Calculated properties

orthorhombic Cu3VSe2S2 (Cmm2) | PET-MAD-S 1.6 (machine-learned potential) | energy of mixing from Cu3VS4 and Cu3VSe4 in the P-43m structure: -3.069 meV/atom